Computed values

formula	system	functional	remark	¹⁷O NMR quadrupolar coupling parameter C_Q [MHz]	quadrupole asymmetry parameter η
amorphous In-Zn oxide (In:Zn = 1:1)	O atom (bonded to 3 In and 1 Zn; 3.94 Å from the defect) at interstitial H (charge -1; as a hydroxyl; nearest metals In at 2.5 Å, In at 2.5 Å, In at 2.7 Å, Zn at 2.8 Å and In at 2.9 Å)	r²SCAN	such values missed their lab check; a learned potential made the glass; it may ionize in a larger cell; metals trap two of the electrons, and in HSE06 such forms are almost never as stable as charge +1	-1.99	0.70